Calculated properties

## MnRhNiGa (Pmmm)
LDA results
Debye characteristic temperature from elastic data: 419.8 K

## Fe$_2$AlSi (P4/mmm)
HSE06 results
Debye characteristic temperature from elastic data: 742.9 K

## Ge2SiC (R3m)
PBEsol results
Debye characteristic temperature from elastic data: 416.2 K

## TiVCr (Imma)
PBEsol results
Debye characteristic temperature from elastic data: 427.4 K

## MoP2 (C2/m)
HSE06 results
Debye characteristic temperature from elastic data: 642.9 K

## La$_2$CdZnSb$_2$O$_2$ (P-4m2)
PBEsol results
Debye characteristic temperature from elastic data: 220.8 K

## BaRuO$_3$ (P2$_1$/m), on the lattice of SrRuO3
r2SCAN results
Debye characteristic temperature from elastic data: 445.2 K

## SiGe (P-6m2)
PBEsol results
Debye characteristic temperature from elastic data: 449.6 K

## Rh$_6$Cu$_3$AlIn$_2$ (C2/m)
PBEsol results
Debye characteristic temperature from elastic data: 351.4 K

## NbPt2Ni (I4/mmm)
r2SCAN results
Debye characteristic temperature from elastic data: 370.3 K

## Cs$_2$NiIClBr$_2$ (Pm)
HSE06 results
Debye characteristic temperature from elastic data: 112.9 K

## Ga$_4$C$_2$SSe (I-4), on the lattice of Al4C2SSe
r2SCAN results
Debye characteristic temperature from elastic data: 474.7 K

## BaMgLa$_2$O$_5$ (Immm)
PBEsol results
Debye characteristic temperature from elastic data: 398.3 K

## BeCdHgSe3 (Cm)
HSE06 results
Debye characteristic temperature from elastic data: 222.6 K

## Na$_2$BrI (Imma)
PBEsol results
Debye characteristic temperature from elastic data: 184.0 K

## IrAsF$_6$ (R-3)
PBEsol results
Debye characteristic temperature from elastic data: 267.6 K

## Cs$_2$SrCdSb$_2$ (P-4m2)
PBEsol results
Debye characteristic temperature from elastic data: 134.8 K

## InAl4NSb4 (I-4), at 1 GPa
r2SCAN results
Debye characteristic temperature from elastic data: 315.8 K

## Ga5AlN3P3 (Cm)
PET-MAD-S 1.6 (machine-learned potential) results
Debye characteristic temperature from elastic data: 520.6 K

## Hf$_2$MoPt (P4/mmm)
PBEsol results
Debye characteristic temperature from elastic data: 277.6 K

## Ti$_3$Pt (Cmcm)
r2SCAN results
Debye characteristic temperature from elastic data: 230.4 K

## SrSi$_4$O$_9$ (C2)
HISS results
Debye characteristic temperature from elastic data: 727.5 K

## Ni3Li (Pmm2)
PBEsol results
Debye characteristic temperature from elastic data: 452.0 K

## Ag2CdSiS4 (I-42m)
r2SCAN results
Debye characteristic temperature from elastic data: 230.1 K